Simulation summary

## IrAl2 (Cmcm)
r2SCAN results
Ir 5d PDOS per atom integrated over occupied states: 8.2
occupied Ir 5d band center relative to the Fermi level: -3.38 eV
Al 3p PDOS per atom integrated over occupied states: 2.1
occupied Al 3p band center relative to the Fermi level: -4.19 eV

## Ho1 Rh1 Sn1 (P-62m, #189)
r2SCAN results
Sn 5p PDOS per atom integrated over occupied states: 2.8
occupied Sn 5p band center relative to the Fermi level: -2.83 eV

## Al1 In1 O4 Zn1 (Cmcm, #63)
r2SCAN results
Al 3p PDOS per atom integrated over occupied states: 0.7
centre of gravity of the occupied Al 3p states with respect to the top of the valence band: -3.76 eV
O 2p PDOS per atom integrated over occupied states: 5.1
centre of gravity of the occupied O 2p states with respect to the top of the valence band: -2.73 eV

## Al1 Y1 Zn11 (C2/m, #12)
r2SCAN results
Y 4d PDOS per atom integrated over occupied states: 3.1
occupied Y 4d band center relative to the Fermi level: -2.32 eV
Zn 3d PDOS per atom integrated over occupied states: 10
occupied Zn 3d band center relative to the Fermi level: -7.97 eV
Al 3p PDOS per atom integrated over occupied states: 3.5
occupied Al 3p band center relative to the Fermi level: -4.27 eV

## Rb2CrSe2 (Ibam)
r²SCAN+rVV10 results
Rb 4p PDOS per atom integrated over occupied states: 6.0
centre of gravity of the occupied Rb 4p states with respect to the top of the valence band: -11.83 eV
Cr 3d PDOS per atom integrated over occupied states: 4.8
centre of gravity of the occupied Cr 3d states with respect to the top of the valence band: -1.46 eV
Se 4p PDOS per atom integrated over occupied states: 5.1
centre of gravity of the occupied Se 4p states with respect to the top of the valence band: -2.57 eV

## C19H15N3O3 (P-1, #2)
r²SCAN+rVV10 results
C 2p PDOS per atom integrated over occupied states: 2.8
centre of gravity of the occupied C 2p states with respect to the top of the valence band: -4.34 eV
H 1s PDOS per atom integrated over occupied states: 0.7
centre of gravity of the occupied H 1s states with respect to the top of the valence band: -5.40 eV
O 2p PDOS per atom integrated over occupied states: 4.5
centre of gravity of the occupied O 2p states with respect to the top of the valence band: -2.98 eV

## K3 Sb2 (C2/c, #15)
r²SCAN+rVV10 results
K 3p PDOS per atom integrated over occupied states: 6.0
occupied K 3p band center relative to the Fermi level: -14.81 eV
Sb 5s PDOS per atom integrated over occupied states: 1.7
occupied Sb 5s band center relative to the Fermi level: -8.46 eV
Sb 5p PDOS per atom integrated over occupied states: 4.1
occupied Sb 5p band center relative to the Fermi level: -1.49 eV

## Al7 P1 Y12 (I4/mcm, #140)
r2SCAN results
Y 4d PDOS per atom integrated over occupied states: 2.0
occupied Y 4d band center relative to the Fermi level: -1.57 eV
Al 3p PDOS per atom integrated over occupied states: 2.5
occupied Al 3p band center relative to the Fermi level: -1.46 eV
P 3p PDOS per atom integrated over occupied states: 3.9
occupied P 3p band center relative to the Fermi level: -3.27 eV

## Cu2SbAs (Amm2)
r2SCAN results
Cu 3d PDOS per atom integrated over occupied states: 9.7
occupied Cu 3d band center relative to the Fermi level: -3.37 eV
Sb 5s PDOS per atom integrated over occupied states: 1.8
occupied Sb 5s band center relative to the Fermi level: -9.38 eV
Sb 5p PDOS per atom integrated over occupied states: 3.5
occupied Sb 5p band center relative to the Fermi level: -3.52 eV

## Y2Pt6Ga (C2/m)
r2SCAN results
Y 4d PDOS per atom integrated over occupied states: 1.9
occupied Y 4d band center relative to the Fermi level: -3.25 eV
Pt 5d PDOS per atom integrated over occupied states: 9.0
occupied Pt 5d band center relative to the Fermi level: -3.41 eV
Ga 4s PDOS per atom integrated over occupied states: 1.1
occupied Ga 4s band center relative to the Fermi level: -7.99 eV

## C6H16N2O7P2Zn (P-1, #2)
r²SCAN+rVV10 results
C 2p PDOS per atom integrated over occupied states: 3.0
centre of gravity of the occupied C 2p states with respect to the top of the valence band: -5.10 eV
P 3p PDOS per atom integrated over occupied states: 1.3
centre of gravity of the occupied P 3p states with respect to the top of the valence band: -4.87 eV
O 2p PDOS per atom integrated over occupied states: 5.1
centre of gravity of the occupied O 2p states with respect to the top of the valence band: -2.61 eV

## LiPF6 (lithium hexafluorophosphate) (R-3, #148)
r2SCAN results
P 3p PDOS per atom integrated over occupied states: 0.8
centre of gravity of the occupied P 3p states with respect to the top of the valence band: -5.39 eV
F 2p PDOS per atom integrated over occupied states: 5.6
centre of gravity of the occupied F 2p states with respect to the top of the valence band: -2.14 eV

## Cu1 O6 W1 Zn2 (P21/c, #14)
r²SCAN+U results
Cu 3d PDOS per atom integrated over occupied states: 9.2
centre of gravity of the occupied Cu 3d states with respect to the top of the valence band: -3.30 eV
Zn 3d PDOS per atom integrated over occupied states: 9.9
centre of gravity of the occupied Zn 3d states with respect to the top of the valence band: -4.46 eV
W 5d PDOS per atom integrated over occupied states: 3.0
centre of gravity of the occupied W 5d states with respect to the top of the valence band: -4.57 eV

## Ir1 Pd1 Sn4 (P4/mmm, #123)
r2SCAN results
Sn 5p PDOS per atom integrated over occupied states: 2.5
occupied Sn 5p band center relative to the Fermi level: -3.83 eV

## ZnNiAu2O6 (C2/c)
r²SCAN+U results
O 2p PDOS per atom integrated over occupied states: 5.0
occupied O 2p band center relative to the Fermi level: -3.43 eV

## LaYCu (I4mm)
r2SCAN results
La 5d PDOS per atom integrated over occupied states: 2.4
occupied La 5d band center relative to the Fermi level: -1.30 eV
La 4f PDOS per atom integrated over occupied states: 0.1
occupied La 4f band center relative to the Fermi level: -1.08 eV
Y 4d PDOS per atom integrated over occupied states: 2.0
occupied Y 4d band center relative to the Fermi level: -1.49 eV

## Nd2Ti2O5S2 (I4/mmm)
r2SCAN results
Nd 5d PDOS per atom integrated over occupied states: 1.6
centre of gravity of the occupied Nd 5d states with respect to the top of the valence band: -3.38 eV
Ti 3d PDOS per atom integrated over occupied states: 2.0
centre of gravity of the occupied Ti 3d states with respect to the top of the valence band: -4.59 eV
O 2p PDOS per atom integrated over occupied states: 4.9
centre of gravity of the occupied O 2p states with respect to the top of the valence band: -3.76 eV

## C12H16Cl4N2O6Pd (P-1, #2)
r²SCAN+rVV10 results
C 2p PDOS per atom integrated over occupied states: 2.4
centre of gravity of the occupied C 2p states with respect to the top of the valence band: -5.55 eV
O 2p PDOS per atom integrated over occupied states: 4.7
centre of gravity of the occupied O 2p states with respect to the top of the valence band: -4.49 eV
Cl 3p PDOS per atom integrated over occupied states: 5.5
centre of gravity of the occupied Cl 3p states with respect to the top of the valence band: -1.99 eV

## Ca1 Co1 La3 (C2/m, #12)
r2SCAN results
La 5d PDOS per atom integrated over occupied states: 2.3
occupied La 5d band center relative to the Fermi level: -1.31 eV
La 4f PDOS per atom integrated over occupied states: 0.2
occupied La 4f band center relative to the Fermi level: -1.40 eV
Co 3d PDOS per atom integrated over occupied states: 7.9
occupied Co 3d band center relative to the Fermi level: -1.92 eV

## RbK2CdF5 (Immm)
r2SCAN results
F 2p PDOS per atom integrated over occupied states: 5.8
centre of gravity of the occupied F 2p states with respect to the top of the valence band: -1.50 eV

## Bi4 Mg4 Ni5 (R3m, #160)
r2SCAN results
Ni 3d PDOS per atom integrated over occupied states: 9.1
occupied Ni 3d band center relative to the Fermi level: -1.64 eV
Bi 6s PDOS per atom integrated over occupied states: 1.8
occupied Bi 6s band center relative to the Fermi level: -11.59 eV
Bi 6p PDOS per atom integrated over occupied states: 4.1
occupied Bi 6p band center relative to the Fermi level: -3.61 eV

## HfCrB4 (Cmmm)
r2SCAN results
Hf 5d PDOS per atom integrated over occupied states: 2.9
occupied Hf 5d band center relative to the Fermi level: -4.50 eV
Cr 3d PDOS per atom integrated over occupied states: 5.1
occupied Cr 3d band center relative to the Fermi level: -3.00 eV
B 2p PDOS per atom integrated over occupied states: 2.5
occupied B 2p band center relative to the Fermi level: -5.62 eV

## C20H16N6O8S2 (P-1, #2)
r²SCAN+rVV10 results
C 2p PDOS per atom integrated over occupied states: 2.6
centre of gravity of the occupied C 2p states with respect to the top of the valence band: -5.75 eV
H 1s PDOS per atom integrated over occupied states: 0.6
centre of gravity of the occupied H 1s states with respect to the top of the valence band: -7.36 eV
O 2p PDOS per atom integrated over occupied states: 4.5
centre of gravity of the occupied O 2p states with respect to the top of the valence band: -3.92 eV

## Dy2 O11 Te4 (C2/c, #15)
r2SCAN results
O 2p PDOS per atom integrated over occupied states: 5.0
centre of gravity of the occupied O 2p states with respect to the top of the valence band: -2.63 eV

## Mn3 Ni1 Rh4 (Pmmm, #47)
r2SCAN results
Mn 3d PDOS per atom integrated over occupied states: 5.5
occupied Mn 3d band center relative to the Fermi level: -2.99 eV
Ni 3d PDOS per atom integrated over occupied states: 8.7
occupied Ni 3d band center relative to the Fermi level: -2.01 eV
Rh 4d PDOS per atom integrated over occupied states: 8.4
occupied Rh 4d band center relative to the Fermi level: -2.82 eV

## Mg31 O32 Zn1 (Pm-3m, #221)
r2SCAN results
Zn 3d PDOS per atom integrated over occupied states: 10
centre of gravity of the occupied Zn 3d states with respect to the top of the valence band: -4.13 eV
O 2p PDOS per atom integrated over occupied states: 5.5
centre of gravity of the occupied O 2p states with respect to the top of the valence band: -1.97 eV

## Ag1 Ca8 Zn2 (C2/m, #12)
r2SCAN results
Ag 4d PDOS per atom integrated over occupied states: 9.9
occupied Ag 4d band center relative to the Fermi level: -4.86 eV
Zn 3d PDOS per atom integrated over occupied states: 10
occupied Zn 3d band center relative to the Fermi level: -7.02 eV

## Al4 Au3 La2 Sc1 (P-4m2, #115)
r2SCAN results
La 5d PDOS per atom integrated over occupied states: 2.2
occupied La 5d band center relative to the Fermi level: -2.02 eV
La 4f PDOS per atom integrated over occupied states: 0.1
occupied La 4f band center relative to the Fermi level: -1.54 eV
Sc 3d PDOS per atom integrated over occupied states: 1.8
occupied Sc 3d band center relative to the Fermi level: -1.41 eV

## Bi1 K2 Rb1 Se3 (P213, #198)
r²SCAN+rVV10 results
Bi 6p PDOS per atom integrated over occupied states: 2.6
Se 4p PDOS per atom integrated over occupied states: 5.0
centre of gravity of the occupied Se 4p states with respect to the top of the valence band: -0.87 eV

## As2 Cd1 Sr2 (Cmc21, #36)
r²SCAN+rVV10 results
Cd 4d PDOS per atom integrated over occupied states: 10
centre of gravity of the occupied Cd 4d states with respect to the top of the valence band: -8.64 eV
As 4s PDOS per atom integrated over occupied states: 1.8
centre of gravity of the occupied As 4s states with respect to the top of the valence band: -9.93 eV
As 4p PDOS per atom integrated over occupied states: 4.8
centre of gravity of the occupied As 4p states with respect to the top of the valence band: -1.59 eV

## Ba1 Cs4 F6 (R-3c, #167)
r2SCAN results
Cs 5p PDOS per atom integrated over occupied states: 5.9
centre of gravity of the occupied Cs 5p states with respect to the top of the valence band: -5.24 eV
Ba 5p PDOS per atom integrated over occupied states: 5.9
centre of gravity of the occupied Ba 5p states with respect to the top of the valence band: -8.75 eV
F 2p PDOS per atom integrated over occupied states: 5.8
centre of gravity of the occupied F 2p states with respect to the top of the valence band: -0.52 eV

## Ni2 Sc5 (Ibam, #72)
r2SCAN results
Sc 3d PDOS per atom integrated over occupied states: 1.9
occupied Sc 3d band center relative to the Fermi level: -1.36 eV
Ni 3d PDOS per atom integrated over occupied states: 8.8
occupied Ni 3d band center relative to the Fermi level: -2.12 eV